{"compound": "monoclinic Au8 In1 Sn2", "space_group": "No. 12", "method": "mBEEF", "density of states within about 0.4 eV of the Fermi level [states/eV per atom]": 0.319}